Computed values

compound & space group & system & method & result \\
\hline
ZrN & Fm-3m & randomly placed Cu atoms on Zr sites, 2.9 per 100 lattice sites, or 6% of the Zr sites & PBEsol & typical Cu–Cu nearest-neighbor distance 4.42 Å; typical distance d(Cu–Zr) to the closest Zr atom 2.81 Å; typical distance d(Cu–N) to the closest N atom 2.05 Å; typical Zr–Zr nearest-neighbor distance 3.17 Å; typical distance d(Zr–N) to the closest N atom 2.25 Å; typical N–N nearest-neighbor distance 3.15 Å \\
Mo & Im-3m & random distribution of Cu on the Mo sublattice, defect-to-lattice-site ratio 12.0:100 & PBEsol & typical Cu–Cu nearest-neighbor distance 2.88 Å; typical distance d(Cu–Mo) to the closest Mo atom 2.67 Å; typical Mo–Mo nearest-neighbor distance 2.63 Å \\